r2SCAN+rVV10 gives TiO₂(101) [I4₁/amd] covered by VH₂(111) (remark: this method failed a lab check: work of separation) a work of separation of 0.633 J/m².